gas-phase dissociative electron attachment e⁻ + HfMe → Hf + CH3⁻ by ωB97M-V//ωB97X-D3(BJ) (remark: not checked against measurements; an atom's spin-orbit lowering may be too small) => minimum energy thermochemically required for the reaction at 0 K 2.92 eV
bare Ru(0001), reaction CHO2* + H2O → HCOOH + OH* at a full inhibitor layer of HCOOH (bound by HCOOH → CHO2* + ½ H2; 7.6 per nm²), 1.57 nm² cell by r²SCAN+rVV10 => H–O separation at the saddle point for the bond that forms 1.02 Å, dTS(O–H) of the bond cleaved in the reaction 1.85 Å, O-Ru interatomic distance at the TS geometry (shorter of two bonds broken in the reaction) 2.14 Å, oxygen–ruthenium distance in the transition state for the longer of the two such bonds broken in the reaction 2.23 Å, lower bound on the magnitude of the imaginary vibrational frequency at the transition state 416 cm-1, ZPE contribution to the energy of the transition state measured from the separated reactants 0.06 eV
gas-phase ligand exchange Al(CH3CH(CH3)O)(CH3)2 + Si2H6 → AlH(CH3)2 + CH3CH(CH3)OSiH2SiH3 by PBE0-D3(BJ)//ωB97X-D3(BJ) (remark: not checked against measurements; the saddle lies below the separated products) => enthalpy of activation at 298 K (singlet pathway, from separated reactants) -6.0 kJ mol⁻¹
Si0.5Ge0.5(100)-(2×1) with the dangling bond of each dimer atom saturated by one Cl, BCl3 adsorbed, 1.22 nm² supercell, gas pressure 10 Pa by transition-state theory on optB88-vdW//r²SCAN+rVV10 (remark: not checked against measurements; one random arrangement of the alloy) => log10 θ_mol,eq (fractional, non-reactive) at 250 °C -8.7
bare TiN(100), MoCl5 adsorbed on a full inhibitor layer of benzenethiol (bound by PhSH → C6H5S* + ½ H2; 2.8 per nm²), less one molecule per cell,, 1.78 nm² cell by r²SCAN+rVV10 (remark: the inhibitors move aside, over an unknown barrier) => shortest Cl–Ti distance between the molecule and the surface (Cl in the molecule, Ti in the surface) 2.42 Å, precursor Mo height above the top non-hydrogen atom of the undisturbed layer -1.1 Å, net Bader charge of the adsorbed molecule -1.45 e
Si-terminated C54 TiSi2(111) slab with Mo substituted at one Si site 4.4 Å below the surface, lattice parameters a < b < c by rev-vdW-DF2 (remark: this method missed its lab check on pure metals; the clean surface is partly reconstructed) => substitution energy of Mo for Si relative to bulk Mo and bulk Si 1.64 eV
Cl-terminated (-111) surface of monoclinic HfO2 with 9.2 Cl atoms per nm², reaction Hf* + 4 Cl* + en(g) → Hf vacancy + HfCl4(en)(g) (en = ethylenediamine) at a top Hf atom (originally bonded to 4 O and 3 Cl), in-plane supercell area: 1.31 nm2 by r²SCAN+rVV10 (remark: not checked against measurements; includes the strain of a crowded layer; may include a rearrangement of the surface) => overall reaction energy, normalised to the number of atoms removed -0.61 eV
low-density non-crystalline InGaZnO4 (mass density 4.75 g/cm³), O atom (neighbours Ga at 1.82 Å (which has 3 O), Zn at 1.94 Å (4 O), In at 2.07 Å (5 O); 2.84 Å from the defect) at an O vacancy (charge 0; the missing O was bonded to 2 In and 1 Ga; nearest metals In at 1.7 Å, Ga at 1.7 Å, In at 1.8 Å, Zn at 3.4 Å and In at 3.8 Å), 1 eV smearing, energy calibration from the experimental ZnO peak position by r²SCAN with half a core hole (remark: such values missed their lab check; a learned potential made the glass) => leading-edge position of the O K-edge XAS at σ_abs = 0.25 Mb 531.21 eV, centroid energy of the O K-edge absorption spectrum between 528 and 548 eV 539.23 eV, photon energy of the 1st of 2 absorption maxima at the oxygen K edge 536.9 eV, E_peak (O K-edge XAS, 2nd of 2 peaks) 547.0 eV
gas-phase dissociative ionization e⁻ + Ni(vtms)(CO)2 → Ni(CO)2 + SiMe3(vinyl)⁺ + 2 e⁻, vtms: vinyltrimethylsilane by B2GP-PLYP-D3(BJ)//ωB97X-D3(BJ) (remark: not checked against measurements) => minimum energy thermochemically required for the reaction at 0 K 10.90 eV
clean Ir(111) surface, O atom (in O3Ru; bonded to Ru, and to Ir of the surface; one of 2 alike) of reacted RuO4 (split into O3Ru (on Ir) and O (on Ir)), coverage 0.98 × 10¹⁴ cm⁻² by r²SCAN+rVV10 (remark: other products may be lower) => oxygen–ruthenium bond length 1.82 Å, interatomic distance of the O-Ir bond (adsorbate to substrate) 1.98 Å, height relative to the topmost heavy atom of the surface before adsorption 2.1 Å
low quartz (SiO2), nitrogen-nitrogen pair (N_O–N_O), charge +1, spin 1/2, about C1 symmetry, nucleus: N with 1 N at 1.38 Å and 2 Si at 1.81 to 1.87 Å, part of the defect and with the most spin by HSE06 => spin-up minus spin-down p occupation in the atom's PAW sphere 0.305 electrons
clean cation-polar (A) GaAs(111)-2×2 surface, reaction CBr4(g) → CBr3* + Br* (dissociative adsorption; CBr3 goes to the As atom and Br to the Ga atom) at two bonded surface atoms (bare Ga and bare As), 1.66 nm² simulation cell by rev-vdW-DF2//r²SCAN+rVV10 (remark: r2SCAN+rVV10 missed its lab check on barriers; other bonds change too) => energy barrier of the reverse step 1.08 eV
clean W(110) surface, F atom (bonded to Hf, and to W of the surface; one of 3 alike) of intact adsorbed HfF4, coverage 0.88 × 10¹⁴ cm⁻² by PBEsol ΔSCF on r²SCAN+rVV10 geometries (remark: its lab check passed, but had no case like this) => binding energy of the F 1s photoemission line (zero at the Fermi level, calibrated using one measured line) 684.90 eV
Si(111) surface with each topmost Si atom bonded to one H atom, etch step (*Si)GeCl3 + H2O(g) → *SiH + GeCl3(OH)(g) (H2O breaking the last Ge-Si back bond), lateral cell size: 1.15 nm² by HSE06-D3(BJ)//r²SCAN+rVV10 with a CCSD(T) cluster correction (remark: not checked against measurements) => adsorption energy of the pre-reaction complex (negative if exothermic) -0.20 eV, reaction energy from separated reactants to separated products 0.63 eV, reaction energy from separated reactants to adsorbed products 0.26 eV, E_des of the gaseous product 0.37 eV
amorphous In-Ga-Zn oxide (In:Ga:Zn = 1:1:2), In atom (bonded to 6 O; 3.97 Å from the defect) at an O vacancy holding one H (charge +1; as H on metal; the missing O was bonded to 3 In and 1 Zn; nearest metals Zn at 1.9 Å, In at 2.2 Å, In at 2.3 Å, In at 2.7 Å and Zn at 3.6 Å) by r²SCAN (remark: not checked against measurements; a learned potential made the glass; includes a lasting rearrangement of the glass; without the cell's charged background, about 0.2 eV higher per unit of positive charge; with the core hole its sign may differ) => In 1s BE shift (initial state only) vs. mean In BE of the defect-free film -0.22 eV, In 1s binding energy shift in the initial-state approximation, relative to the same atom without the defect -0.05 eV
aluminum nitride (AlN) [P63mc, No. 186], I2-type BSF on (0001), electron concentration 2×10²⁰ cm⁻³ by PBEsol on r²SCAN geometries (remark: not checked against measurements) => fault energy per unit area 142 mJ/m²